Simulation summary

1. monoclinic GaTe: r2SCAN with spin-orbit coupling signed inversion gap at the r2SCAN level (positive if normal, negative if inverted) 1.35 eV
2. tetragonal Hf1 La1 Rh1 (space group No. 129): r2SCAN with spin-orbit coupling signed inversion gap at the r2SCAN level (positive if normal, negative if inverted) -1.48 eV
3. cubic ordered InSb₀.₇₅As₀.₂₅ (space group No. 215): r2SCAN with spin-orbit coupling signed inversion gap at the r2SCAN level (positive if normal, negative if inverted) -0.22 eV
4. hexagonal As1 Ti1 (space group No. 194): r2SCAN with spin-orbit coupling signed inversion gap at the r2SCAN level (positive if normal, negative if inverted) -2.96 eV
5. tetragonal Ag2 Hg1 Si1 Te4 (space group No. 121): r2SCAN with spin-orbit coupling signed inversion gap at the r2SCAN level (positive if normal, negative if inverted) 0.14 eV
6. triclinic Ag5 Cl7 (space group No. 2): r2SCAN with spin-orbit coupling signed inversion gap at the r2SCAN level (positive if normal, negative if inverted) 0.03 eV
7. monoclinic Al1 Ga2 Te3 (space group No. 12): r2SCAN with spin-orbit coupling signed inversion gap at the r2SCAN level (positive if normal, negative if inverted) 1.74 eV
8. trigonal Be2 Mg1 P2 (space group No. 164): r2SCAN with spin-orbit coupling signed inversion gap at the r2SCAN level (positive if normal, negative if inverted) 3.27 eV
9. rock-salt YAs (space group Fm-3m): r2SCAN with spin-orbit coupling signed inversion gap at the r2SCAN level (positive if normal, negative if inverted) 0.54 eV
10. monoclinic Sn6 Te5 (space group No. 12): r2SCAN with spin-orbit coupling signed inversion gap at the r2SCAN level (positive if normal, negative if inverted) 0.38 eV
11. rhombohedral Bi2 Ge1 Te4 (space group No. 166): r2SCAN with spin-orbit coupling signed inversion gap at the r2SCAN level (positive if normal, negative if inverted) 0.04 eV
12. rhombohedral As3 Cd4 Rb1 (space group No. 166): r2SCAN with spin-orbit coupling signed inversion gap at the r2SCAN level (positive if normal, negative if inverted) -0.21 eV
13. Sn6S5 (space group C2/m): r2SCAN with spin-orbit coupling signed inversion gap at the r2SCAN level (positive if normal, negative if inverted) 0.65 eV
14. rock-salt SnTe (space group Fm-3m): r2SCAN with spin-orbit coupling signed inversion gap at the r2SCAN level (positive if normal, negative if inverted) -0.17 eV
15. monoclinic Ge1 Sc4 Te4 (space group No. 12): r2SCAN with spin-orbit coupling signed inversion gap at the r2SCAN level (positive if normal, negative if inverted) 0.28 eV
16. rhombohedral C1 I2 Sc2 (space group No. 166): r2SCAN with spin-orbit coupling signed inversion gap at the r2SCAN level (positive if normal, negative if inverted) 1.36 eV
17. beta-As₂Te₃ (space group No. 166): r2SCAN with spin-orbit coupling signed inversion gap at the r2SCAN level (positive if normal, negative if inverted) 0.39 eV
18. Ge5Te6 (space group C2/m): r2SCAN with spin-orbit coupling signed inversion gap at the r2SCAN level (positive if normal, negative if inverted) 0.07 eV
19. orthorhombic As1 Te1 Ti1 (space group No. 71): r2SCAN with spin-orbit coupling signed inversion gap at the r2SCAN level (positive if normal, negative if inverted) -1.52 eV
20. tetragonal Ag1 Ga1 Te2 (space group No. 122): r2SCAN with spin-orbit coupling signed inversion gap at the r2SCAN level (positive if normal, negative if inverted) 0.62 eV
21. cubic ordered InSb₀.₂₅As₀.₇₅ (space group No. 215): r2SCAN with spin-orbit coupling signed inversion gap at the r2SCAN level (positive if normal, negative if inverted) -0.19 eV
22. monoclinic As3 Ge2 Si1 (space group No. 12): r2SCAN with spin-orbit coupling signed inversion gap at the r2SCAN level (positive if normal, negative if inverted) 1.09 eV
23. cubic ordered AlSb₀.₁₂₅As₀.₈₇₅ (space group No. 216): r2SCAN with spin-orbit coupling signed inversion gap at the r2SCAN level (positive if normal, negative if inverted) 1.24 eV
24. rock-salt ScAs (space group Fm-3m): r2SCAN with spin-orbit coupling signed inversion gap at the r2SCAN level (positive if normal, negative if inverted) 0.26 eV